Ru<sub>2</sub>NiGeSi<sub>2</sub> (P4/mmm), (1 1 0) face, 6.3 Å thick film; r²SCAN; calculated band-gap energy 0.00 eV
Ba3SrO8 (Immm); r²SCAN; directionally averaged hole effective mass (harmonic mean) 2.848 m₀
ThOHCl (R-3m), Va<sub>Cl</sub><sup>0</sup> defect, 32-atom simulation cell, with respect to the elemental phases; optPBE-vdW; defect formation enthalpy ΔH<sub>f</sub> 4.41 eV
cubic lanthanum oxide, W<sub>La</sub> defect (site 1 of 2), 1 in every 16 substituted; PBEsol+SOC (remark: doubtful: the moment doesn't fit the electron count, so bands are partly filled on this k-mesh); total magnetic moment per cell 2.831 μ_B; largest local magnetic moment (spin contribution) 1.907 μ_B; highest atom-resolved orbital moment m<sub>L</sub> in absolute value 0.301 μ_B